ordered Cs$_{0.5}$K$_{0.5}$CdAs$_{0.25}$P$_{0.75}$ (Cm), under 0.5 GPa; DFT-r2SCAN; theoretical band gap 0.6 eV
Ti$_5$MoCo$_4$ (P4/mmm), (110) biaxial strain, ε = -1.5%; EAM (force field); energy relative to the unstrained cell 5.381 meV/atom; mean in-plane stress, positive in tension -4.062 GPa
MgLa$_2$SiO$_6$ (I4/m); DFT-r2SCAN; hole mass (harmonic mean over directions) 1.530 m_e
Bi3AsSe6 (R3m), +1% biaxial strain in the (0001) plane; AK13; theoretical smallest direct gap 0.632 eV
Ti$_3$Ir$_2$Pt (P4/mmm), (001) biaxial strain, ε = -1.2%; PET-OMAD-S (machine-learned potential) (remark: without LO-TO splitting); highest zone-center phonon frequency 295 cm⁻¹
NS (P21/c), at 1.5 GPa; PBEsol+D4 (remark: doubtful: a label or description may not fit the structure that was computed); theoretical band gap 1.4 eV
LaYInAl (F$\bar{4}$3m), same cell size and shape as LaYInZn; DFT-HSE06; theoretical band gap 0.0 eV
BSi$_2$P (I$\bar{4}$2d), under 2 GPa; DFT-PBEsol; lowest optical phonon at the zone centre (negative if imaginary) 192.5 cm⁻¹
B2 TiCo (Pm-3m); DFT-r2SCAN (remark: without LO-TO splitting); highest zone-center phonon frequency 243 cm⁻¹
Hg4Zn2S3Se3 (P3m1), -2.25% biaxial strain in the (0001) plane; PET-OMAD-S (machine-learned potential) (remark: without LO-TO splitting); highest zone-center phonon frequency 321 cm⁻¹
BaMgO$_2$ (P4/nmm); MACE-MPA-0 (machine-learned potential); formation energy -2.7 eV per atom
LiRhSe2 (R-3m); DFT-r2SCAN; volume 18 Å³ per atom